Computed values

scattering in proportion to the density of states in r²SCAN with spin-orbit coupling gives K2AuAlAs2 (P42/m) (temperature: 300, doping: 20) a Seebeck coefficient at room temperature and an electron concentration of 10²⁰ cm⁻³ with a scattering rate proportional to the density of states of -144 μV K⁻¹ and a Seebeck coefficient α at room temperature for 10²⁰ cm⁻³ hole doping with relaxation time τ ∝ 1/DOS of 111 μV K⁻¹.
scattering in proportion to the density of states in r²SCAN predicts that CsRb4AuSn4 (I-4) (temperature: 300, doping: 20) has a Seebeck coefficient at room temperature and an electron concentration of 10²⁰ cm⁻³ with a scattering rate proportional to the density of states of -179 μV K⁻¹ and a Seebeck coefficient α at room temperature for 10²⁰ cm⁻³ hole doping with relaxation time τ ∝ 1/DOS of 266 μV K⁻¹.
scattering in proportion to the density of states in r²SCAN gives CsInBiSb (Pc) (temperature: 300, doping: 20) a Seebeck coefficient at room temperature and an electron concentration of 10²⁰ cm⁻³ with a scattering rate proportional to the density of states of -80 μV K⁻¹ and a Seebeck coefficient α at room temperature for 10²⁰ cm⁻³ hole doping with relaxation time τ ∝ 1/DOS of 63 μV K⁻¹.
scattering in proportion to the density of states in r²SCAN with spin-orbit coupling predicts that Cs2PdBi2 (Cmcm) (temperature: 300, doping: 20) has a Seebeck coefficient at room temperature and an electron concentration of 10²⁰ cm⁻³ with a scattering rate proportional to the density of states of -193 μV K⁻¹ and a Seebeck coefficient α at room temperature for 10²⁰ cm⁻³ hole doping with relaxation time τ ∝ 1/DOS of 187 μV K⁻¹.
scattering in proportion to the density of states in r²SCAN with spin-orbit coupling predicts that Na3Li4Ca4Bi5 (I-4) (temperature: 300, doping: 20) has a Seebeck coefficient at room temperature and an electron concentration of 10²⁰ cm⁻³ with a scattering rate proportional to the density of states of -26 μV K⁻¹ and a Seebeck coefficient α at room temperature for 10²⁰ cm⁻³ hole doping with relaxation time τ ∝ 1/DOS of 185 μV K⁻¹.
scattering in proportion to the density of states in r²SCAN gives LiZrIrSn (F-43m) (temperature: 300, doping: 20) a Seebeck coefficient at room temperature and an electron concentration of 10²⁰ cm⁻³ with a scattering rate proportional to the density of states of -152 μV K⁻¹ and a Seebeck coefficient α at room temperature for 10²⁰ cm⁻³ hole doping with relaxation time τ ∝ 1/DOS of 200 μV K⁻¹.
scattering in proportion to the density of states in r²SCAN with spin-orbit coupling predicts that RbCd4As3 (P4/mmm) (temperature: 300, doping: 20) has a Seebeck coefficient at room temperature and an electron concentration of 10²⁰ cm⁻³ with a scattering rate proportional to the density of states of 15 μV K⁻¹ and a Seebeck coefficient α at room temperature for 10²⁰ cm⁻³ hole doping with relaxation time τ ∝ 1/DOS of -20 μV K⁻¹.